DFT results

## amorphous 1:3:6 indium-gallium-zinc oxide, Zn atom (bonded to 4 O; 2.56 Å from the defect) at interstitial H (charge -1; as a hydroxyl; nearest metals Zn at 2.5 Å, Zn at 2.6 Å, In at 2.7 Å, Ga at 3.0 Å and Zn at 3.0 Å)
LAK on r²SCAN geometries results
remark: such values missed their lab check; a learned potential made the glass; it may ionize in a larger cell; metals trap two of the electrons, and in HSE06 such forms are almost never as stable as charge +1; includes a lasting rearrangement of the glass; the sign means little, as η is near 1
⁶⁷Zn C_Q: 26.3 MHz

## gaseous PClBr2, name: dibromochlorophosphine
binary-encounter-Bethe (BEB) theory on Hartree-Fock orbitals with an ωB97M-V threshold results
remark: not checked against measurements
total electron-impact ionization cross section Q_ion(100 eV): 12.9 Å²
total electron-impact ionization cross section Q_ion(200 eV): 9.75 Å²
total electron-impact ionization cross section Q_ion(500 eV): 5.48 Å²
total electron-impact ionization cross section Q_ion(1000 eV): 3.26 Å²

## amorphous In2O3, In atom (bonded to 6 O; to 5 O without the defect; 3.65 Å from the defect) at an O vacancy holding one H (charge -1; as H on metal; the missing O was bonded to 3 In; nearest metals In at 1.8 Å, In at 1.9 Å, In at 2.2 Å, In at 3.5 Å and In at 3.5 Å)
LAK on r²SCAN geometries results
remark: such values missed their lab check, which had only other elements; a learned potential made the glass; it may ionize in a larger cell; metals trap two of the electrons, and in HSE06 such forms are almost never as stable as charge +1
¹¹⁵In NQCC (C_Q): -158 MHz

## cubic Al3Lu (Pm-3m), Lu_i center
RPBE + transition-state theory with r²SCAN vibrations results
remark: the same calculation in r2SCAN missed its lab check on diffusion in compounds; its lowest form is Lu on Al's site plus Al interstitial; a lower path may exist
log10 of the defect diffusion coefficient in cm²/s at 300 °C: -7.9

## gaseous Sb(NH2)3⁺, doublet, cation of: triamidoantimony
ωB97X-D3(BJ) results
zero-point energy correction: 2.101 eV

## a (110) superlattice of rutile TiO2 and SiO2, 1 and 3 cation planes in turn, stress-free, space group Pmc21, the ideal rutile cell's axes a ≤ b, single domain at 0 K and fixed strain
DFT (LDA) results
remark: the same calculation in r2SCAN+rVV10 missed its lab check; undoped rutile TiO2 comes out much too soft
smallest principal component of the static permittivity tensor: 16.2
intermediate principal value of the static permittivity tensor: 18.7
static dielectric constant ε_s (largest principal component): 20.7

## gas-phase reaction Hf(MeCp)(OMe)3 → Hf(MeCp)(OMe)2 + OMe
CCSD(T)//PBE0-D3(BJ) results
remark: not checked against measurements
BDE_298: 476.3 kJ mol⁻¹

## cyclo[CH2CH2CH2CH2CH2](a) → cyclo[CH2CH2CH2CH2CH](a) + H(a) step on a NiSi2(111) slab with Si termination
harmonic transition-state theory on RPBE//rev-vdW-DF2 results
remark: the reactant is unbound in this method, so this means little
log₁₀ of the forward rate constant k_f (s⁻¹) at 200 °C: -4.9
log₁₀ of the forward rate constant k_f (s⁻¹) at 300 °C: -2.0
log₁₀ of the forward rate constant k_f (s⁻¹) at 400 °C: 0.1

## amorphous InGaZnO4, Zn atom (bonded to 5 O; 3.95 Å from the defect) at interstitial H (charge -1; as a hydroxyl; nearest metals Ga at 2.7 Å, In at 2.8 Å, In at 2.8 Å, Zn at 2.9 Å and In at 2.9 Å)
DFT-r2SCAN results
remark: not checked against measurements; a learned potential made the glass; it may ionize in a larger cell; metals trap two of the electrons, and in HSE06 such forms are almost never as stable as charge +1; without the cell's charged background, about 0.2 eV higher per unit of positive charge; with the core hole its sign may differ
initial-state Zn 1s core-level shift (CLS) from the mean Zn binding energy in the defect-free film: 0.20 eV
ΔE_B(Zn 1s, initial state) with respect to the same site in the defect-free cell: -0.07 eV

## magnesium-doped ZrO2, antipolar orthorhombic phase (Pbca), 3.12% of cation sites doped, 1.56% of oxygen sites vacant as compensation, epitaxial constraint: polar phase (111), biaxial strain -1%, orientation of lowest energy for this phase, 1 SQS, Zr31MgO63
HSE06 on r²SCAN+rVV10 geometries results
remark: not checked against measurements
energy relative to the polar orthorhombic Pca2_1 film: -7.5 meV per formula unit

## dangling bond on an N atom bonded to three Ga, near the Al2O3–Al0.25Ga0.75N(0001) interface, 1.0 Å into the Al0.25Ga0.75N from interface 2, the N face, (000-1), of Al0.25Ga0.75N against Al2O3, total charge 0, reaction: N-H + H′2 → N-H′ + HH′
DFT-HSE06 results
remark: one path at one site in one model; not checked against measurements
relative energy of the initial configuration (zero: neutral passivated defect alone + gaseous H2): 0.92 eV
final-state energy relative to the isolated neutral passivated site and gas-phase H2: 0.92 eV

## freestanding (011)-oriented ZrO2 thin film 8 cation layers thick, cut from the ferroelectric orthorhombic Pca2_1 phase, polar axis ∥ c, surface O-to-F exchange (2 F per O) at a coverage of 3 exchanged O per 38 Å² on each face
LDA on r²SCAN+rVV10 geometries results
remark: not checked against measurements
bulk energy difference ΔE, parent phase minus monoclinic (P21/c) phase: 40.1 meV per cation
vacuum level difference between the polar faces (positive minus negative): -1.58 eV

## H2O2-mediated Hf–O bond scission in the HfO2 model cluster Hf(OH)2F-OHf(OH)3 in water without cleavage of the etchant's O–O bond, 3 additional explicit waters, etchant concentration 1 mol/L, via initial coordination of the entering group to the metal
ωB97M-V/SMD//B3LYP-D4 results
remark: this method missed its lab check; includes the metal's uptake of water; the metal may hold too few waters; forms with a further bridge, which can be much lower, were left out
electronic energy of the fourth transition state relative to the separated reactants (Hf-O forms and H transfer): -130.4 kJ/mol
electronic energy of the fourth intermediate relative to the separated reactants (with the bond whole and a new group other than water on the metal): -134.7 kJ/mol
electronic energy of TS5 (Hf–O bond cleavage) relative to the separated reactants: -124.5 kJ mol⁻¹
electronic energy of the exit-channel complex relative to the separated-reactant asymptote: -135.1 kJ mol⁻¹

## the transition state of the gas-phase reaction MoOCl4 + Si(OH)2(OSiH3)2 → Mo(OSi(OH)(OSiH3)2)(OH)Cl4, singlet path; second reactant: a molecular model of a geminal silanol; surface modeled: silica
ωB97X-V results
length of the H-O bond being cleaved: 1.35 angstrom
MBO(H–O) for the breaking bond: 0.27
forming Mo–O bond length: 2.06 angstrom
MBO of the forming Mo–O bond: 0.63
forming H–O bond length: 1.12 angstrom
MBO of the forming H–O bond: 0.61

## gaseous AsH2(SMe), name: (methanethiolato)arsine
ωB97M-V//ωB97X-D3(BJ) results
energy change of the cation on relaxation from the neutral geometry: -0.37 eV

## H transfer to the surface (SiHCl3* → SiCl3* + H*) on the Si-terminated (112) slab of tetragonal MoSi2 with a preadsorbed O layer of 12.1 atoms nm⁻², A = 1.24 nm²
harmonic transition-state theory on RPBE//rev-vdW-DF2 results
remark: the surface itself rearranges; the layer has a lower arrangement that the search missed; may include a further rebuilding of the surface; only an estimate, as no saddle converged; the reactant is unbound in this method, so this means little
log₁₀ of the forward rate constant k_f (s⁻¹) at 200 °C: -1.9
log₁₀ of the forward rate constant k_f (s⁻¹) at 300 °C: 0.5
log₁₀ of the forward rate constant k_f (s⁻¹) at 400 °C: 2.2

## rutile TiO2 supercell (8 formula units) containing 1 interstitial H plus 1 Al substituting for Ti, lowest-energy configuration found, (110) film epitaxially strained to RuO2, space group P1, axes of the ideal rutile cell with a ≤ b
DFT-PBEsol results
remark: the same calculation in r2SCAN+rVV10 missed its lab check; the cell is polar, so this may be a frozen ferroelectric's response; r2SCAN+rVV10 missed a lab check of how strain shifts anatase's soft mode; undoped rutile TiO2 comes out much too soft
soft-mode frequency (E ∥ a): 54 cm^-1
soft-mode frequency along the b axis: 54 cm^-1
soft-mode wavenumber along c: 54 cm^-1
ratio of the soft-mode dielectric strength to the ionic permittivity along a: 0.16
fraction of the b-axis ionic permittivity due to the soft mode: 0.21
ratio of the soft-mode dielectric strength to the ionic permittivity along c: 0.26

## gas-phase dissociative electron attachment e⁻ + Me2NNH2 → (CH3)2NNH + H⁻, parent molecule: 1,1-dimethylhydrazine
ωB97M-V//ωB97X-D3(BJ) results
remark: not checked against measurements
0 K thermochemical limit for the reaction: 2.60 eV

## amorphous Ga-Zn oxide (Ga:Zn = 5:1), Ga atom (bonded to 4 O at 1.81 to 1.84 Å), defect-free, quenched sample 1
HSE06 on r²SCAN geometries results
remark: such values missed their lab check; a learned potential made the glass
NQCC C_Q for Ga-71: -8.4 MHz

## gaseous FeF2, name: iron difluoride
B2GP-PLYP-D3(BJ)//ωB97X-D3(BJ) results
remark: not checked against measurements; spin-contaminated
vertical first electron affinity: 1.18 eV
adiabatic EA: 1.22 eV
vertical detachment energy of the anion: 1.30 eV

## amorphous oxide of In and Ga in the atomic ratio 1:1, Ga atom (bonded to 5 O; 2.49 Å from the defect) at interstitial H (charge +1; as a hydroxyl; nearest metals Ga at 2.3 Å, Ga at 2.3 Å, Ga at 2.5 Å, Ga at 2.9 Å and In at 3.2 Å)
HSE06 on r²SCAN geometries results
remark: such values missed their lab check; a learned potential made the glass
NQCC C_Q for Ga-71: 19.9 MHz

## SiH2Me2 adsorbed on α-cristobalite SiO2(101) with 4.9 single silanols per nm², not dissociated, surface concentration 0.61E14 cm-2
r²SCAN+rVV10 results
minimum nonbonded H(ads)···H(surf) distance: 1.72 angstrom
largest Si-H bond length change upon adsorption: 0.014 angstrom

## amorphous 5:1:6 indium-gallium-zinc oxide, O atom (bonded to 3 In and 1 Zn; to 3 In without the defect; 2.72 Å from the defect) at an O vacancy holding one H (charge -1; as H on metal; the missing O was bonded to 3 In; nearest metals In at 1.9 Å, In at 2.2 Å, In at 2.4 Å, In at 2.5 Å and Ga at 3.6 Å)
DFT-r2SCAN results
remark: not checked against measurements; a learned potential made the glass; it may ionize in a larger cell; metals trap two of the electrons, and in HSE06 such forms are almost never as stable as charge +1; includes a lasting rearrangement of the glass; without the cell's charged background, about 0.2 eV higher per unit of positive charge; with the core hole its sign may differ
initial-state O 1s core-level shift (CLS) from the mean O binding energy in the defect-free film: -0.53 eV
ΔE_B(O 1s, initial state) with respect to the same site in the defect-free cell: -0.19 eV

## amorphous 4:1:1 indium-gallium-zinc oxide, In atom (bonded to 5 O; 3.68 Å from the defect) at an O vacancy (charge 0; the missing O was bonded to 3 In and 1 Zn; nearest metals Zn at 1.9 Å, In at 2.0 Å, In at 2.1 Å, In at 2.3 Å and In at 3.7 Å)
DFT-r2SCAN results
remark: such values missed their lab check, which had only other elements; a learned potential made the glass; it may ionize in a larger cell
¹¹⁵In NQCC (C_Q): -208 MHz
electric-field-gradient (EFG) asymmetry η: 0.74

## orthorhombic nickel monosilicide (Pnma), Mo_Ni center, Δμ_i ≤ 0 and vacancy E_f ≥ 0 as the only bounds on the rich limits, no limits from other compounds
optB86b-vdW on r²SCAN geometries results
remark: not checked against measurements
solution energy of Mo under Ni-rich conditions, relative to bulk Mo: 1.45 eV
solution energy of Mo under Si-rich conditions, relative to bulk Mo: 0.46 eV

## polar orthorhombic (Pca21) ZrO2 with Ge on 6.25% of the cation sites, stress-free, one quasi-random Zr30Ge2O64 cell, uniform polarization reversal with oxygen crossing the cation planes, through Pbcm
HSE06 on r²SCAN+rVV10 geometries results
remark: not checked against measurements
ferroelectric switching barrier: 183.6 meV per formula unit

## hydroxylated (-111) surface of monoclinic HfO2 with 2.3 terminal and 2.3 bridging OH groups per nm², C atom (bonded to H, N and C; one of 2 alike) of intact adsorbed pyridine, θ = 0.76 nm⁻²
r²SCAN on r²SCAN+rVV10 geometries results
atoms-in-molecules (AIM) charge on C in the ground state: 0.48 e
q_Bader(C) with the core hole (hole charge included): -0.72 e
adsorbate's uptake of Bader electrons in response to core ionisation (overstates the charge transfer): 0.12

## gas-phase fragmentation of Co(OAc) into atomic cobalt and OAc
PBE0-D3(BJ)//ωB97X-D3(BJ) results
remark: not checked against measurements
BDE(0 K): 3.61 eV

## one Sb atom on free-standing graphene with a divacancy whose 4 rim atoms are replaced by N and O in turn
r²SCAN+rVV10 results
remark: not checked against measurements
energy barrier for passing through the monolayer from the landing site: 2.36 eV

## the aqueous equilibrium [Pd(H2O)4]²⁺ + C6H4N3⁻ ⇌ [Pd(C6H4N3)(H2O)3]⁺ + H2O, ligand, in any protonation state: benzotriazole
ωB97M-V/SMD//B3LYP-D4 with 12 explicit outer waters plus a DLPNO-CCSD(T) correction found without them results
remark: the same calculation in ωB97M-V/SMD missed its lab check; the method's mean absolute error on like measurements is 2.3 log units; a structure keeps a stray imaginary mode
log K for binding at 25 °C: 13.9

## (2×1)-reconstructed Si(100) surface with one H per dimer atom, of which 5.1 per nm² are then replaced with F, recoil ejection of SiF from the surface, recoil: 8.61 eV to whole SiF, direction: outward normal, Si-Si bonds to surface: 3, depth of group's Si below highest atom: 1.52 Å, cell: 1.18 nm², temperature: 0 K, one trajectory
r²SCAN molecular dynamics results
surface-normal KE of SiF at 8.8 fs: 7.66 eV
surface-normal KE of SiF at 19.3 fs: 5.40 eV
surface-normal KE of SiF at 29.8 fs: 3.62 eV
surface-normal KE of SiF at 44.8 fs: 2.60 eV
surface-normal KE of SiF at 61.3 fs: 2.07 eV
surface-normal KE of SiF at 79.3 fs: 1.54 eV

## the reaction CH3CH* → CH3C* + H* on Ru(10-11)
r²SCAN+rVV10//rev-vdW-DF2 results
remark: the same calculation in rev-vdW-DF2 missed its lab check
forward activation barrier from the adsorbed reactant: 0.05 eV